Simulation summary

[r2SCAN+rVV10 with HSE06 band edges] film of Te2O5(001) on TiO2(101) [I41/amd]: VBM of Te2O5 relative to TiO2 = -0.23 eV, CBM of Te2O5 relative to TiO2 = -0.49 eV
[r2SCAN+rVV10 with dielectric-dependent hybrid r2SCAN band edges] film of ZnSnAs2(100) on GaSb(100), fit 2 (remark: not checked against measurements): VBM of ZnSnAs2 relative to GaSb = -0.37 eV
[r2SCAN+rVV10 with HSE06 band edges] film of InGaAs2(100) [zincblende (110)] on rhombohedral GeTe(11-20) (remark: this method missed its lab check): VBM of InGaAs2 relative to GeTe = -0.68 eV
[r2SCAN+rVV10 with HSE06 band edges] I4mm BaSrTi2O6(100) [perovskite (110)] on F-43m GaN(110): VBM of BaSrTi2O6 relative to GaN = -1.29 eV, CBM of BaSrTi2O6 relative to GaN = -0.99 eV
[r2SCAN+rVV10 with HSE06 band edges] film of MgGeP2(001) on PbS(100) (remark: this method missed its lab check): VBM of MgGeP2 relative to PbS = -0.01 eV, CBM of MgGeP2 relative to PbS = 1.77 eV
[r2SCAN+rVV10 with HSE06 band edges] film of ZnSnAs2(101) on AgInS2(101), fit 2 (remark: this method missed its lab check): VBM of ZnSnAs2 relative to AgInS2 = 0.58 eV, CBM of ZnSnAs2 relative to AgInS2 = -0.23 eV
[r2SCAN+rVV10 with HSE06 band edges] film of ZnAs(010) on SrTiO3(110): VBM of ZnAs relative to SrTiO3 = 2.36 eV, CBM of ZnAs relative to SrTiO3 = -0.07 eV
[r2SCAN+rVV10 with HSE06 band edges] C2/c GdNbO4(110) on Cmcm CaPtO3(001) (remark: 4f levels left out): VBM of GdNbO4 relative to CaPtO3 = -0.82 eV, CBM of GdNbO4 relative to CaPtO3 = 1.27 eV